Calculated properties

isolated neutral Zn–Cd atom pair, lowest electronic state found, spin-unrestricted by scalar-relativistic Hartree-Fock (remark: unlike r2SCAN's) => net number of unpaired electrons at 0.45 Å 2, net number of unpaired electrons at 1 Å 4, net number of unpaired electrons at 1.5 Å 2, net number of unpaired electrons at 1.6 Å 2, net number of unpaired electrons at 1.8 Å 2
antipolar o-ZrO2 (Pbca) with Ce substituted at 6.25% of the cation sites, clamped to the polar phase's (111) plane at +2% biaxial strain, in its own lowest orientation, one quasi-random Zr30Ce2O64 cell by DFT (PBEsol) (remark: not checked against measurements) => shortest lattice parameter of the pseudocubic cell 5.106 Å, intermediate pseudocubic lattice parameter 5.131 Å, largest pseudocubic lattice parameter 5.305 Å
single Mo adatom on the Mo_0.75Mg_0.25 surface alloy on Mo(110) (alloyed in the top layer only) by r²SCAN+rVV10 (remark: the added element's arrangement is assumed) => shortest adatom–Mo bond length at the global-minimum site 2.43 Å, height above the topmost atom of the clean surface at the most stable adsorption site 1.16 Å, Bader charge at the preferred adsorption site -0.41 e, magnitude of the adatom's Hirshfeld magnetic moment (spin only) at the lowest-energy site 0.00 μ_B
the reactant complex of the gas-phase protolysis Zn(C2H5)2 + CH3CH(CH3)OH → Zn(CH3CH(CH3)O)(C2H5) + C2H6, singlet by r²SCAN-D4//ωB97X-D3(BJ) (remark: not checked against measurements) => enthalpy minus the summed enthalpies of the isolated reactants, all at 298 K -33.2 kJ mol⁻¹